Calculated properties

compound & symmetry & method & remark & ΔHf [eV/atom] \\
\hline
Nb2V3Al & R-3m & WC & doubtful: it includes the strain energy of another functional's geometry & -0.1 \\
Ta2Rh3 & Fdd2 & r²SCAN & - & -0.5 \\
Cd1 Se3 Te1 Zn3 & R3m & PBEsol & - & -0.6 \\
Co2Te2ClBr & Pmm2 & HSE06 & doubtful: it includes the strain energy of another functional's geometry & -0.4 \\
Mo1 N2 Ta1 & P-3m1 & mBEEF & doubtful: it includes the strain energy of another functional's geometry & -0.6 \\
Heusler YCu2In & - & HSE06 & doubtful: it includes the strain energy of another functional's geometry & -0.4 \\
Be4 Fe3 Ru1 Si4 & Imm2 & PBEsol & doubtful: it relaxed to a cell whose proportions differ from the given one's by over 8% & -0.5 \\
Br1 Cs2 F2 I3 Ru1 & Fmm2 & HSE06 & - & -1.5 \\
Ag2 Be1 S4 Sn1 & I-42m & mBEEF & doubtful: it includes the strain energy of another functional's geometry & -0.5 \\
Ba1 La8 Mg2 Sr1 & I4/mmm & PBEsol & - & 0.0 \\
Ag1 B1 Se2 & I-42d & HSE06 & - & -0.2 \\
As2 Ge1 Ni5 & Immm & r2SCAN+rVV10 & - & -0.2 \\
Cu2 Rh2 Zn3 & R-3m & optPBE-vdW & doubtful: it includes the strain energy of another functional's geometry & -0.2 \\
Ag4Al3 & C2/m & optB86b-vdW & doubtful: it includes the strain energy of another functional's geometry & -0.1 \\
Y3ScSb3Te & Amm2 & SG4 & doubtful: it includes the strain energy of another functional's geometry & -1.2 \\
In2 N1 Ti6 & Fm-3m & PET-OMat-S (machine-learned potential) & - & -0.6 \\